First-principles data

Crystal; Space group; Method; Alloy formation enthalpy from the Amm2 parent compounds BeHg3Te4 and BeHg3S4 [meV/atom]
BeHg3Te3S; Pm; r2SCAN meta-GGA; 26.69